Cmcm YGe(010) on Fm-3m Xe(110) was studied in r2SCAN+rVV10 (remark: this method failed a lab check: work of separation), where its ideal work of separation equals 0.20 J/m². a film of fluorite-type NiSi2 (111) on hexagonal Zr (0001) was studied in r2SCAN+rVV10, where its ideal work of separation equals 3.67 J/m², its shortest interatomic distance across the interface equals 2.57 Å and its contact potential across the interface equals 0.16 eV. a film of orthorhombic CsS (011) on orthorhombic Ca2SiO4 (010) was studied in r2SCAN+rVV10, where its ideal work of separation equals 0.75 J/m², its shortest interatomic distance across the interface equals 2.81 Å and its interface dipole equals -1.14 eV. a film of β-Mo2N (101) on tetragonal Zr3GeO8 (101) was studied in r2SCAN+rVV10 (remark: this method failed a lab check: work of separation), where its ideal work of separation equals 2.46 J/m².